MACE-MPA-0 (machine-learned potential) gives MgCu₂Zn₃O₆ (P31m) a heat of formation of -1.39 eV per atom.
GFN1-xTB (tight binding) predicts that HfSi₅N₈ (I4̄) has a volume of 11.0 Å^3/atom.
r2SCAN-L predicts that Sc₂Hf₂Pd₉Pt₃ (C2/m) (remark: doubtful: it includes the strain energy of another functional's geometry) has a heat of formation of -0.91 eV per atom.
MACE-MPA-0 (machine-learned potential) predicts that Fe₂Si (P3̄m1) (+0.5% biaxial strain in the (0001) plane) has a ΔE vs. the undeformed cell of 0.788 meV atom⁻¹ and a mean in-plane stress (negative in compression) of 2.275 GPa.
r2SCAN+D3(BJ) gives Sb₄S₃Se₂Te (P3m1) (+0.75% uniaxial strain along [1-100]) a volume of 26.9 Å^3/atom.
r²SCAN predicts that LiMgLa2Ru2Si4 (C222) (-1.5% biaxial strain in the (001) plane) has a unit-cell edge length a of 5.859 Å, a cell parameter along the b axis of 10.27 Å, a unit-cell edge length c of 6.024 Å, a calculated density of 5.716 g/cm³, a ⟨d_NN⟩ of 2.588 Å and a distance from magnesium to the closest atom in its first coordination shell of 2.531 Å.
PBEsol predicts that In₂B₂P₃As (P3m1) (remark: doubtful: it relaxed to a cell whose proportions differ from the given one's by over 8%; without LO-TO splitting) has a highest-frequency Γ mode without LO–TO splitting of 831 cm-1.
r²SCAN predicts that La₄SbP₂Se (P2/m) has a heat of formation of -1.89 eV per atom.